Simulation summary

DFT-PBEsol gives NaTaP2 (R-3m) a density of states N(E) averaged over approximately E_F ± 0.2 eV of 0.353 states/eV per atom and a mean Fermi speed of 4.830 10⁵ m/s.
DFT-r2SCAN gives ordered Si0.5Ge0.25Sn0.25 (Fmm2, #42) (-0.5% [010] uniaxial strain) a maximum distance from Si to its first-shell neighbors of 2.624 Å and a mean transverse normal strain of 0.126 %.
DFT-PBEsol gives B2 ZnAu (Pm-3m, #221) (under biaxial strain of +0.8% in the (001) plane) a ρ_calc of 14.25 g cm⁻³, an average nearest-neighbor distance of 2.708 Å, a minimum first-shell distance around Zn of 2.708 Å, a maximum distance from Zn to its first-shell neighbors of 2.708 Å and a strain perpendicular to the (001) plane of -1.692 %.
mBJ predicts that ZnGeN2 (R-3m, #166) (ε_biax = +2.4% in the (0001) plane, all other strains zero) has a m_e* of 0.37 m0.
In the lab, MgSe (zinc blende, F-43m) shows a band gap of 4.05 eV (300 K). HSE06@PBE predicts that rock-salt MgSe (Fm-3m, #225) has a calculated energy band gap of 2.73 eV.
DFT-PBEsol gives GaInNSb (R3m, #160) a calculated energy band gap of 0.00 eV.
DFT-PBEsol gives AlGa2P2As (I-4m2, #119) (remark: doubtful) a m_e* of 0.14 m0.
In the lab, Na2Se (Fm-3m) shows a density of 2.63 g/cm³ (283 K) and a = 6.823 Å (antifluorite). DFT-PBEsol predicts that antifluorite Na2Se has a ρ_calc of 2.665 g cm⁻³, an average nearest-neighbor distance of 2.935 Å, an a-axis lattice constant of 6.778 Å and a mean Na-site bond distance (CN = 4) of 2.935 Å.